DFT results

Task: estimate the PET-MAD-S 1.6 (machine-learned potential) result for NaCd2GaSe4 (I-42m).
Answer: average volume per atom 27.8 Å^3/atom

Q: What does r2SCAN meta-GGA give for As3 Ga3 In1 P1 (Pmm2, No. 25)?
A: The average volume per atom is 23.4 Å^3/atom.

Task: estimate the PET-OMat-S+D3(BJ) (machine-learned potential) result for MgGeAs2 (I-42d) (at 1.5 GPa).
Answer: average volume per atom 24.0 Å^3/atom

Q: What does HSE06 hybrid DFT give for NiCu2 (P-3m1)?
A: The average volume per atom is 11.3 Å^3/atom.